First-principles data

free-standing (011) slab of polar orthorhombic (Pca21) HfO2 with 6 cation layers, polarized along c, with OH⁻ and H⁺ bound to the positive and negative surfaces respectively, each at a coverage of 1 per 37 Å²
functional: HSE06 on r2SCAN+rVV10 geometries
remark: this method missed its lab check; sensitive to the arrangement of H; the k-mesh can miss a band edge
ionisation energy (from the bulk band edge, polarization's positive face): 8.27 eV
ionisation energy (from the bulk band edge, polarization's negative face): 6.94 eV

amorphous SiO2 of ordinary density, built by bond switching, reaction Si-O + HF → Si-F + H-O of one molecule with one Si-O bond, at one 1.62 Å bond picked for a low transition state, with the attacked Si bonded to 4 O, and the leaving O to 2 Si at an angle of 122° to the bond, at the transition state
functional: r2SCAN+rVV10
remark: the glass is a bond-switching model; the attacked bond doesn't fully break
Bader charge of the attacked Si: 3.27 e
Bader charge of the leaving O: -1.56 e
Bader charge of the molecule's F: -0.79 e
Bader charge of the transferred H: 0.70 e

decomposition of surface-bound CH2CH to C2H2* and H* on Ru/Si-terminated CsCl-type RuSi (110)
functional: r2SCAN+rVV10//rev-vdW-DF2
remark: the same calculation in rev-vdW-DF2 missed its lab check
activation barrier from the adsorbed reactant: 0.93 eV

amorphous In-Ga-Zn oxide (In:Ga:Zn = 2:1:1), O atom (bonded to 2 In and 1 Ga; 3.07 Å from the defect) at interstitial H (charge +1; as a hydroxyl; nearest metals Zn at 2.3 Å, Ga at 2.4 Å, Zn at 2.9 Å, Zn at 3.0 Å and In at 3.0 Å)
functional: HSE06 on r2SCAN geometries
remark: such values missed their lab check; a learned potential made the glass; the structure isn't a minimum in HSE06
quadrupole coupling C_Q of ¹⁷O: 6.06 MHz

amorphous Al2O3 with 7.2 F per nm², surface Al atom (bonded to F and 3 O, and to F of the adsorbate; 1.3 Å below the adsorbate-free surface's top heavy atom) beside reacted XeF2 (split into Xe (with no bond to the surface) and 2 × F (on Al)), coverage 0.90 per nm²
functional: r2SCAN on r2SCAN+rVV10 geometries
remark: one small patch, and a learned potential made the glass; the surface is metastable, as it has a lower form; other products may be lower
Bader charge of Al (ground state): 2.52 e
Bader charge of Al (with the core hole, counting its charge): 2.99 e

Mo2CoB2 in Immm, #71, Fuchs–Sondheimer p = 0, no grain-boundary scattering, averaged over orientations
functional: PBEsol + a Boltzmann size-effect model
remark: not checked against measurements; its bulk resistivity comes from a calculation that missed its lab check
square-wire resistivity at 295 K (5 nm wide): 41.1 μΩ cm
square-wire resistivity at 295 K (10 nm wide): 30.0 μΩ cm
square-wire resistivity at 295 K (20 nm wide): 24.5 μΩ cm
square-wire resistivity at 295 K (50 nm wide): 21.4 μΩ cm

NbAl3 in I4/mmm, #139, (211) surface plane, outer planes as cut: Al/Al/Al/Nb at depths of 0.0/0.4/0.8/1.3 Å, axes: 3.8 × 3.8 × 8.6 Å
functional: rev-vdW-DF2
remark: not checked against measurements
surface energy (at mid-range chemical potentials): 1.88 J/m²
surface energy (Al-poor limit): 2.04 J/m²
surface energy (Al-rich limit): 1.72 J/m²

c-BN, Cl-for-N substitution (ClN), charge state +2, free-carrier scattering neglected, defect concentration 1 × 10²⁰ cm⁻³
functional: PBEsol (partly with r2SCAN force constants) + T-matrix and Boltzmann transport
remark: the same calculation in r2SCAN missed its lab check on dopants that give free carriers; from a small supercell, whose images affect the defect strongly
lattice thermal conductivity at 300 K (with only the defect's mass change): 515 W/(m K)

amorphous In-Ga-Zn oxide (In:Ga:Zn = 5:1:6), O atom (bonded to 1 In and 3 Zn; 1.70 Å from the defect) at interstitial H (charge +1; as a hydroxyl; nearest metals Zn at 2.2 Å, Zn at 2.3 Å, Zn at 2.4 Å, In at 2.8 Å and In at 2.9 Å)
functional: LAK on r2SCAN geometries
remark: such values missed their lab check; a learned potential made the glass
quadrupole coupling C_Q of ¹⁷O: -2.95 MHz

gas-phase reaction MoO2Br2 + SiCl(OSiH3)3 → MoO(OSi(OSiH3)3)Br2Cl, second reactant: a molecular model of a chloride; surface modeled: silica
functional: r2SCAN-D4//ωB97X-D3(BJ)
remark: not checked against measurements; the new group bends back onto the metal, which a surface may not allow
reaction enthalpy at 298 K: -42.8 kJ/mol

gaseous StBu, name: tert-butanethiyl radical
functional: binary-encounter-Bethe (BEB) theory on Hartree-Fock orbitals with an ωB97M-V threshold
peak total electron-impact ionization cross section: 14.0 Å²

amorphous InGaZnO4 with a low mass density of 5.24 g cm⁻³, Zn atom (bonded to 4 O; 3.91 Å from the defect) at an O vacancy (charge 0; the missing O was bonded to 2 In and 1 Ga; nearest metals In at 1.7 Å, In at 1.8 Å, Ga at 2.2 Å, Ga at 2.9 Å and In at 3.4 Å)
functional: HSE06 on r2SCAN geometries
remark: such values missed their lab check; a learned potential made the glass
quadrupole coupling C_Q of ⁶⁷Zn: 28.9 MHz